Simulation summary

TlNb3VCl11 (Pnma) by r²SCAN+U → sizes of spin moments (with spin-orbit coupling, Nb) 0.18 μB, sizes of spin moments (with spin-orbit coupling, V) 2.45 μB
HoCr2Al20 (Fd-3m) by r²SCAN → elastic constant (C11) 164 GPa, elastic constant (C12) 56.9 GPa, elastic constant (C44) 60.2 GPa